First-principles data

solid Mo(C5H8N2)(CO)5 (C5H8N2 has SMILES Cn1[c-][n+](C)cc1) (molecular crystal, space group Cc, 4 formula units per primitive cell, hypothetical packing copied from the Cr analogue) was studied in rev-vdW-DF2 (remark: this method missed its lab check on differences between like compounds; probably too high, as the crystal has no thermal expansion or disorder), where its S_gas − S_solid at 298 K and 1 bar equals 245 J/(mol K).

solid Os(C9H12)(C6H10)(CO) (C9H12 has SMILES C1=CC2CC=CC(C1)C2, C6H10 has SMILES C=C(C)C(=C)C) (molecular crystal, space group P-1, 2 formula units per primitive cell, hypothetical packing copied from the Ru analogue) was studied in rev-vdW-DF2 (remark: this method missed its lab check on differences between like compounds; probably too high, as the crystal has no thermal expansion or disorder), where its S_gas − S_solid at 298 K and 1 bar equals 213 J/(mol K).